SrCaAuZn (space group Amm2), (010) slab, 8.6 Å thin film
functional: r²SCAN
nearest-neighbor distance averaged over all atoms: 2.872 Å
extent of the slab's atomic coordinates along the surface normal: 6.678 Å
shortest nearest-neighbor distance: 2.601 Å